According to PBEsol, the band of the C-C stretch of CH bonded to two C (mixed with the bend of CH bonded to two C; the highest in wavenumber of 4 such; 2 modes per cell) at the reacting site after the step O-H* + SiPh(OMe)3 → O-SiPh(OMe)2* + MeOH on α-cristobalite SiO2(101) surface with 4.9 single silanol groups per nm² (1.6 nm² supercell) (remark: the product may have lower forms) has a mean bond length ⟨r⟩ of the stretching bonds of 1.397 Å.

At the rev-vdW-DF2 level, the band of the Ge-Si stretch of SiH bonded to two Cl and Ge (mixed with the skeletal bend at SiH bonded to two Cl and Ge; one mode per cell) at the reacting site after the step SiH2Cl2(g) → SiHCl2* + H* (at two bonded surface atoms (bare Ge and bare Ge)) on (110)-oriented silicon with hydrogen surface termination outside the reaction site (1.3 nm² supercell) (remark: the product may have lower forms) shows a mean bond length ⟨r⟩ of the stretching bonds of 2.415 Å.